transition-state theory on HSE06//r2SCAN+rVV10 with r2SCAN+rVV10's prefactor gives isolated Ni_ad on Cl:Si(100)-(2×1) (one Si–Cl bond per dimer atom) (remark: the same calculation in r2SCAN+rVV10 missed its lab check on barriers; it lies within the top layers, so is no ordinary adatom) a Γ_hop per path in the easiest direction at 25 °C of 2e-05 s⁻¹, a Γ_hop per path in the easiest direction at 100 °C of 0.072 s⁻¹, a Γ_hop per path in the easiest direction at 250 °C of 820 s⁻¹ and a Γ_hop per path in the easiest direction at 400 °C of 150000 s⁻¹.
PBEsol ΔSCF on r2SCAN+rVV10 geometries gives a C atom (bonded to 3 H and O) of intact adsorbed MeOH on Mo(110), with half a layer of O in threefold hollows (2×1) (coverage 0.89 per nm²) a C 1s core-electron binding energy (CEBE) from E_F on a scale anchored to one measured line of 286.58 eV.
HSE06 predicts that a Si dangling bond (backed by three C) with added H near the interface of SiO2 on 4H-SiC(1-100) (0.4 Å into the 4H-SiC from interface 2) (remark: one site in one model; a lower structure may be missing; this method missed its lab check) has a ΔE_rxn of passivation by atom exchange with molecular H2 (< 0 if exothermic, mid-gap Fermi level in 4H-SiC) of -0.67 eV.
scalar-relativistic r2SCAN predicts that a neutral Sr atom interacting with a neutral Ba atom in vacuum (lowest state found, V(r)/(Z_1Z_2e²/4πε_0r)) (remark: not checked against measurements) has a screening function of the repulsive pair potential at 0.35 Å of 0.0938, a screening function of the repulsive pair potential at 0.4 Å of 0.0734, a screening function of the repulsive pair potential at 0.45 Å of 0.0590, a screening function of the repulsive pair potential at 0.5 Å of 0.0487, a screening function of the repulsive pair potential at 0.6 Å of 0.0339 and a screening function of the repulsive pair potential at 0.7 Å of 0.0233.
HSE06 on r2SCAN geometries gives an In atom (bonded to 6 O at 2.06 to 2.33 Å) (the lower in coupling of 2 such) in amorphous In-Ga-Zn-O (In:Ga:Zn = 4:1:1) (sample 4, generated by quenching, no defect introduced) (remark: such values missed their lab check, which had only other elements; a learned potential made the glass) an indium-115 quadrupolar coupling C_Q of -256 MHz.
scalar-relativistic r2SCAN gives a neutral Zr atom interacting with a neutral La atom in vacuum (lowest-lying state found, unrestricted orbitals) a ⟨S^2⟩ at 0.8 Å separation of 0.78, a ⟨S^2⟩ at 0.9 Å separation of 0.79, a ⟨S^2⟩ at 1 Å separation of 0.77, a ⟨S^2⟩ at 1.1 Å separation of 0.76, a ⟨S^2⟩ at 1.2 Å separation of 3.76 and a ⟨S^2⟩ at 1.3 Å separation of 3.76.
B2GP-PLYP-D3(BJ)//ωB97X-D3(BJ) gives the gas-phase dissociative electron attachment e⁻ + AsO2Cl → AsO2⁻ + Cl (remark: not checked against measurements) an E_th (thermochemical, 0 K) of -0.96 eV.
PBE0-D3(BJ) predicts that the gas-phase reaction La(OEt)3 → La(OH)(OEt)2 + C2H4 has an absolute wavenumber of the transition state's imaginary normal mode of 1258 cm-1, a breaking C-H bond length in the transition state of 1.639 Å, a breaking O-C bond length in the transition state of 1.614 Å and a r‡(O···H), forming of 1.101 Å.